r2SCAN with HSE06 band edges run on AgNb3O8 in Ibam, O interstitial (remark: further charges may be stable) finished: ZPL energy for electron capture by the +1 charge state = 1.97 eV, reorganization energy for electron capture by the q = +1 defect = 0.76 eV, average vibrational quantum for electron capture by a centre of charge +1 = 38 meV, classical CC-diagram barrier to nonradiative electron trapping by a defect of charge +1 = 0.48 eV, luminescence peak if a centre of charge +1 captures an electron radiatively = 1.21 eV, photoluminescence linewidth at 300 K for recombination of a conduction-band electron with the defect in charge state +1 = 0.51 eV
HSE06 run on polar orthorhombic zirconia, substitutional Ru impurity at the Zr site (remark: further charges may be stable) finished: ZPL energy for electron capture by the 0 charge state = 2.87 eV, reorganization energy for electron capture by the q = 0 defect = 1.01 eV, average vibrational quantum for electron capture by a centre of charge 0 = 71 meV, luminescence peak if a centre of charge 0 captures an electron radiatively = 1.86 eV, photoluminescence linewidth at 300 K for recombination of a conduction-band electron with the defect in charge state 0 = 0.67 eV
r2SCAN with HSE06 band edges run on Ca2ScSbO6 in P2_1/c, substitutional W impurity at the Sb site (remark: further charges may be stable) finished: zero-phonon transition energy for hole capture by the q = 0 defect = 4.33 eV
r2SCAN with HSE06 band edges run on Zr5Ti7O24 in Pc, substitutional vanadium impurity at the Zr site, 2a (0, 0.08, 0) (remark: further charges may be stable; Its formation energy is below zero at every Fermi level, so either the crystal takes up this defect in bulk, or a competing phase that would limit it isn't listed) finished: zero-phonon transition energy for hole capture by the q = 0 defect = 2.88 eV
r2SCAN with HSE06 band edges run on barium zirconate in I4/mcm, substitutional Nb impurity at the Zr site (remark: further charges may be stable) finished: zero-phonon transition energy for hole capture by the q = 0 defect = 3.84 eV, relaxation energy for hole capture in charge state 0 = 0.92 eV, avg. phonon energy (h⁺ capture at q = 0) = 83 meV, S (Huang–Rhys, lower bound) for h⁺ capture at q = 0 = 11.1, classical hole capture barrier from the configuration coordinate diagram (initial charge 0) = 2.33 eV, free-to-bound emission peak (radiative hole capture, initial q = 0) = 2.92 eV
HSE06 run on ZB indium phosphide, P antisite on the In site finished: zero-phonon transition energy for hole capture by the q = +1 defect = 0.89 eV, relaxation energy for hole capture in charge state +1 = 0.31 eV, avg. phonon energy (h⁺ capture at q = +1) = 31 meV, S (Huang–Rhys, lower bound) for h⁺ capture at q = +1 = 10.0, classical hole capture barrier from the configuration coordinate diagram (initial charge +1) = 0.28 eV, free-to-bound emission peak (radiative hole capture, initial q = +1) = 0.58 eV
r2SCAN with HSE06 band edges run on CuMgVO4 in Cmcm, Cu antisite on the Mg site finished: zero-phonon transition energy for hole capture by the q = -1 defect = 1.34 eV
r2SCAN with HSE06 band edges run on Bi2(SO4)(TeO3)2 in C2/c, C on O's site, site 8f at 0.2 0.39 0.01 (remark: further charges may be stable) finished: zero-phonon transition energy for hole capture by the q = -2 defect = 2.48 eV, relaxation energy for hole capture in charge state -2 = 1.08 eV, avg. phonon energy (h⁺ capture at q = -2) = 34 meV, S (Huang–Rhys, lower bound) for h⁺ capture at q = -2 = 31.6, classical hole capture barrier from the configuration coordinate diagram (initial charge -2) = 0.45 eV, free-to-bound emission peak (radiative hole capture, initial q = -2) = 1.40 eV